DFT results

1. Er2CoAl3 in P63/mmc: DFT (PBE) lattice constant a 5.472 Å, unit cell dimension c 8.518 Å